Simulation summary

According to PBEsol, MnFe$_{2}$Pt$_{4}$Ni$_{5}$ [No. 47] (ε_[100] = -2%, uniaxial) has a density of states within about 0.4 eV of the Fermi level of 0.879 states/eV per atom, a spin polarisation near the Fermi level of -30.74 %, a largest spin moment on one atom of 3.391 μB, an energy relative to the unstrained cell of 2.933 meV/atom and a uniaxial stress, positive in tension of -3.600 GPa.
At the PBE+D3(BJ) level, Li$_{2}$Pb$_{2}$Mg$_{2}$O$_{5}$ [No. 164] shows a volume of 11.8 Å³ per atom.
According to r2SCAN+D3(BJ), SiBr4 [P21/c] (+1.5% uniaxial strain along [001], other dimensions held) has an electron effective mass of 0.73 electron masses.
At the SevenNet-0 (machine-learned potential) level, AgNiCu$_{2}$ [No. 8] shows a shear modulus (Hill average) of 31.00 GPa, a Young's modulus (Hill average) of 86.35 GPa, a Poisson's ratio (Hill average) of 0.393, a longitudinal speed of sound in a polycrystal of 4.345 km/s, a transverse speed of sound in a polycrystal of 1.827 km/s and an elastic Debye temperature of 260.8 K.